First-principles data

When an ordered monolayer of the phosphonic acid C7H9O3P (R-PO(OH)2 → RPO3H* + ½ H2, R = benzyl) on bare Ni(111) (4.81 molecules per nm², 2 per cell) is calculated with BEEF-vdW on rev-vdW-DF2 geometries (remark: not checked against measurements; uncertain by about 0.2 μB), the Δμ$_{spin}$ of the ferromagnetic slab (coated − uncoated) is 0.2 μB per molecule.